Simulation summary

[DFT-r2SCAN] Cu9 Sc2 Y1 (No. 166): mean interband ε2 from 800 to 2500 nm = 45
[DFT-r2SCAN] Ba2 Sr1 Zn6 (No. 191): mean interband ε2 from 800 to 2500 nm = 31
[DFT-r2SCAN] Al1 Mg2 Pd5 (No. 55): mean interband ε2 from 800 to 2500 nm = 39
[DFT-r2SCAN] Ni1 Ru1 Zn1 Zr1 (No. 47): mean interband ε2 from 800 to 2500 nm = 36